Computed values

When the cadmium tin oxide CdSnO3 in No. 155 ((0001) biaxial strain, ε = +3%) is calculated with GGA-PBEsol (remark: without LO-TO splitting), the highest optical phonon frequency at Γ is 583 cm⁻¹.
We ran PW91 on WMoCo6 in P-6m2 (at 2.5 GPa) and found that its near-Fermi-level density of states (DOS, window half-width ≈ 0.2 eV) is 0.728 states/eV per atom, its near-EF spin polarization is -6.28 % and its largest single-site spin moment (m_max) is 0.317 μ_B.